First-principles data

We ran PBE0-D3(BJ) on the gas-phase reaction MgCp2(AsH3) → MgCp2 + AsH3 (remark: a ligand is only loosely held) and found that its Mg-As distance to the leaving ligand in the reactant is 5.605 Å, its total Wiberg-Mayer bond order to the leaving ligand is 0.00, its Bader charge on the leaving ligand in the reactant is -0.01 e and its electronic dissociation energy to unrelaxed fragments is 12 kJ/mol.